Computed values

orthorhombic ordered Ta$_{0.5}$Nb$_{0.5}$B$_2$ (Pmmm)
functional: r²SCAN
volume: 9.2 Å³/atom

trigonal Eu$_2$H$_3$Br (P$\bar{3}$m1)
functional: r²SCAN
volume: 16.7 Å³/atom